First-principles data

DFT-r2SCAN run on cubic CIn2La6O (110) surface [Fm-3m, No. 225], outermost layer half a plane of La, subsurface La2In2CO finished: direction-averaged surface stress (tensile positive) = 0.6 N/m
r2SCAN+rVV10 run on rhombohedral CdMgSe2 (11-20) surface [R3m, No. 160], outermost layer CdMgSe2, subsurface CdMgSe2 finished: outward displacement of the outermost Cd atoms relative to the slab centre = -0.46 Å, outward displacement of the outermost Mg atoms relative to the slab centre = -0.48 Å
r2SCAN+rVV10 with HSE06 band edges run on trigonal In2Mg2Se5 [P-3m1, No. 164], Zn_In finished: trap level E_t − E_v (0/-) = 0.50 eV, trap depth E_c − E_t (0/-) = 0.95 eV
DFT-r2SCAN run on BaSbO2Cl [Cmcm], (010) surface, ending in half a plane of Cl over Ba finished: direction-averaged surface stress (tensile positive) = -0.1 N/m
DFT-HSE06 run on half-Heusler RhSbZr, C_Sb (remark: further charges may be stable) finished: trap level E_t − E_v (3+/+) = 0.09 eV, trap depth E_c − E_t (3+/+) = 1.45 eV, trap level E_t − E_v (+/0) = 0.24 eV, trap depth E_c − E_t (+/0) = 1.30 eV, trap level E_t − E_v (0/-) = 0.27 eV, trap depth E_c − E_t (0/-) = 1.27 eV
r2SCAN+rVV10 with HSE06 band edges run on tetragonal AgAsGa2Se2 [I-4m2, No. 119], Sr_Ag, growth conditions giving the lowest defect formation energy finished: formation energy E_f of the defect with charge +1 for a Fermi level at the top of the valence band = 1.20 eV, formation energy E_f of the defect with charge 0 for a Fermi level at the top of the valence band = 2.10 eV
DFT-r2SCAN run on hexagonal CaIn3La5 (10-11) surface [P-62m, No. 189], outermost layer half a plane of LaIn, subsurface La finished: sphere-integrated magnetisation of the outermost lanthanum atoms = 0.04 μ_B
r2SCAN+U run on Ni1.5Mn1.5V2O8 [Cmce, No. 64], random alloy finished: mean nearest-neighbour Ni–O distance = 2.07 Å, mean nearest-neighbour Mn–O distance = 2.15 Å
DFT-HSE06 run on Cu2Cd0.5Zn0.5GeSe4 [I-42m, No. 121], random alloy finished: band gap to the lowest conduction band at (0.5, 0.5, 0) on the Brillouin zone boundary = 1.17 eV
DFT-r2SCAN run on ZnO [P63mc], As migration by the interstitial mechanism, wurtzite, charge +3 (remark: In r2SCAN a form with the displaced host atom further from the guest, or the host further rearranged, lies up to 0.4 eV below the lowest compact form) finished: migration barrier within the (0 0 1) plane = 0.90 eV, upper limit on E_mig for 3D diffusion = 1.13 eV
DFT-r2SCAN run on C11b PdZr2 (001) surface, outermost layer Pd, subsurface Zr and, on the other side, outermost layer Zr, subsurface Zr finished: mean surface energy γ = 1.76 J m⁻², directionally averaged mean tensile surface stress f = 1.1 N/m
r2SCAN+rVV10 with HSE06 band edges run on LaSbS2Br2 [P21/c], N on S's site, site 4e at 0.16 0.67 0.8, in the growth that favours it most finished: formation energy E_f of the defect with charge +1 for a Fermi level at the top of the valence band = 2.41 eV, formation energy E_f of the defect with charge 0 for a Fermi level at the top of the valence band = 3.10 eV, formation energy E_f of the defect with charge -1 for a Fermi level at the top of the valence band = 3.79 eV